## an intermediate of the gas-phase ligand exchange WOF4 + BH3 → WH(O)F3 + BH2F, singlet, with both the old and the new bonds
PBE0-D3(BJ)//ωB97X-D3(BJ) (ωB97X-V for some structures) results
remark: not checked against measurements
enthalpy relative to the separated reactants at 298 K: -49.6 kJ/mol

## reactant complex of the gas-phase abstraction Ir(MeCp)(chd) + NH2 → Ir(cyclo[CH2CHCHCHCHCH])(MeCp) + NH3, doublet; chd: 1,3-cyclohexadiene
ωB97M-V//ωB97X-D3(BJ) results
remark: not checked against measurements
enthalpy relative to the separated reactants at 298 K: -86.3 kJ/mol

## intermediate complex on the reactant side of the transition state for the gas-phase insertion WO2Cl2 + SiF2 → WO2(SiClF2)Cl, singlet
ωB97M-V//ωB97X-D3(BJ) results
remark: not checked against measurements
enthalpy relative to the separated reactants at 298 K: -41.4 kJ/mol

## reactant complex of the gas-phase abstraction Ir(MeCp)(chd) + CH3 → Ir(cyclo[CH2CHCHCHCHCH])(MeCp) + CH4, doublet; chd: 1,3-cyclohexadiene
PW6B95-D3(BJ)//ωB97X-D3(BJ) results
remark: not checked against measurements
enthalpy relative to the separated reactants at 298 K: -5.3 kJ/mol